First-principles data

## zirconium cobalt silicide (Zr2CoSi2) [C2/m]
GGA-PBEsol results
near-Fermi-level density of states (DOS, window half-width ≈ 0.2 eV): 0.706 states/eV per atom

## BiSb3SeTe5 [R3m]
r²SCAN+D3(BJ) results
formation energy per atom: -0.20 eV atom⁻¹